Calculated properties

| formula | system | theory | remark | result |
|---|---|---|---|---|
| TaCl5 adsorbed on the bare (0001) facet of Co | molecular adsorption, coverage 1.19 nm⁻² | r2SCAN+rVV10 | - | shortest bond from adsorbate Ta to surface Co 2.41 Å; shortest bond from adsorbate Cl to surface Co 2.37 Å; largest change in Ta-Cl bond length on adsorption 0.307 Å |
| TaCl5/CoSi2(111) adsorption system, bare substrate with Si-Co-Si trilayer termination | molecular adsorption, coverage 0.91 nm⁻² | rev-vdW-DF2 | at best metastable, as a reacted form is lower in r2SCAN+rVV10 | shortest bond from adsorbate Ta to surface Co 2.59 Å |